compound  space group  case  theory  result
ZrPtGe2  Pmn21  (100) surface, 8.1 Å film  DFT (LDA)  work function Φ 4.22 eV
tetragonal lanthanum oxide chloride (100)  -  4.1-Å-thick slab  DFT (r2SCAN)  electron affinity χ 2.04 eV
GaCrS₂Br₂  Pmm2, #25  atomically thin sheet, thickness 1 layer  DFT (LDA)  ionisation energy 5.96 eV
Zr2NbCN2  Imm2  (010) surface, 6.8 Å film  DFT (r2SCAN)  surface energy γ 1.52 J/m²